Computed values

- Rb2AgCeCl6 (Fm-3m, #225): LDA attenuation length at a wavelength of 30.4 nm from time-dependent DFT 56.6 nm, attenuation length at a wavelength of 58.4 nm from time-dependent DFT 10.2 nm, 30.4 nm reflectivity calculated with time-dependent DFT 0.49 %, 58.4 nm reflectivity calculated with time-dependent DFT 6.2 %, absorption length ratio L_abs(30.4 nm)/L_abs(58.4 nm) 5.6
- AcCl3 (P63/m, #176): LDA attenuation length at a wavelength of 30.4 nm from time-dependent DFT 130.8 nm, attenuation length at a wavelength of 58.4 nm from time-dependent DFT 7.2 nm, 30.4 nm reflectivity calculated with time-dependent DFT 0.48 %, 58.4 nm reflectivity calculated with time-dependent DFT 11.1 %, absorption length ratio L_abs(30.4 nm)/L_abs(58.4 nm) 18.1
- Re2TcB4C (P-6m2, #187): LDA attenuation length at a wavelength of 30.4 nm from time-dependent DFT 29.9 nm, attenuation length at a wavelength of 58.4 nm from time-dependent DFT 5.1 nm, 30.4 nm reflectivity calculated with time-dependent DFT 0.74 %, 58.4 nm reflectivity calculated with time-dependent DFT 43.2 %
- Nb3Cr3C (Fd-3m): r²SCAN attenuation length at a wavelength of 30.4 nm from time-dependent DFT 7.0 nm, attenuation length at a wavelength of 58.4 nm from time-dependent DFT 7.7 nm, 30.4 nm reflectivity calculated with time-dependent DFT 3.0 %, 58.4 nm reflectivity calculated with time-dependent DFT 22.3 %